First-principles data

crystal	system	method	remark	result
otherwise H-covered Si(001)-2×1, with its top layer of Ge	band of the antisymmetric Ge-Si stretch of SiH2 bonded to two Ge (one mode per cell) at the reacting site before the step SiH2* → Si* + H2(g) (bridging the two atoms of one dimer (Ge and Ge)), 2.4 nm² supercell	PBEsol	-	mean bond distance of the stretching bonds 2.347 Å
α-cristobalite SiO2(101) surface with 4.9 single silanol groups per nm²	band of the O-H stretch of hydrogen-bonded OH bonded to Si (one mode per cell) at the reacting site before the step O-HfCl3* + tBuOH → O-HfCl2(OtBu)* + HCl (earlier: HfCl4 binds at O-H and loses Cl as HCl), 1.6 nm² supercell	rev-vdW-DF2	-	mean bond distance of the stretching bonds 0.981 Å
a-InGaZnO4 surface at a coverage of 6.9 OH/nm²	band of the symmetric C-H stretch of CH3 bonded to Al (one mode per cell) at the reacting site after the step O-H* + O-AlMe2* → (O)2AlMe* + CH4 (earlier: AlMe3 monomer binds at O-H and loses Me as CH4), 1.2 nm² supercell	PBEsol	one small patch, and a learned potential made the glass; another conformer than in r2SCAN+rVV10; the product may have lower forms	mean bond distance of the stretching bonds 1.104 Å
β-Si3N4(10-10) with 4.5 NH2 and 4.5 NH per nm²	band of the antisymmetric N-H stretch of weakly hydrogen-bonded NH2 bonded to Si (one mode per cell) at the reacting site after the step N-H* + Hf(NMe2)4 → N-Hf(NMe2)3* + HNMe2, 1.3 nm² cell	rev-vdW-DF2	the product may have lower forms	mean bond distance of the stretching bonds 1.026 Å
hydroxylated m-HfO2(-111) surface (OH coverage: 2.3 nm⁻² terminal, 2.3 nm⁻² bridging)	band of the O-H stretch of hydrogen-bonded OH bonded to two Hf (2 modes per cell) at the reacting site before the step O-H* + Si(nPr)Cl3 → O-Si(nPr)Cl2* + HCl, 1.3 nm² supercell	r2SCAN+rVV10	-	mean bond distance of the stretching bonds 0.997 Å; Cartesian spring constant between the bonded atoms along the internuclear axis 34.0 eV/Å²; H-bond length d(H···O) 1.73 Å
bare Ir(111)	band of the Hf-N stretch of N bonded to two C, Hf and Ir (mixed with the skeletal bend at N bonded to two C, Hf and Ir; one mode per cell) at the reacting site after the step Hf(NMe2)4 → Hf(NMe2)3* + NMe2*, 1.0 nm² cell	r2SCAN+rVV10	the product may have lower forms	mean bond distance of the stretching bonds 2.128 Å; Cartesian spring constant between the bonded atoms along the internuclear axis 12.0 eV/Å²; contribution of the assigned motion to the band 31 %